Within r²SCAN, tetragonal Sc₃Ni₂Al (space group P4/mmm, no. 123) is found to have a ΔE_f of -0.49 eV/atom.

tetragonal U₂Pd₂Sn (space group P4/mbm, no. 127) was studied in GGA-PBEsol, where its ΔE_f equals -0.14 eV/atom.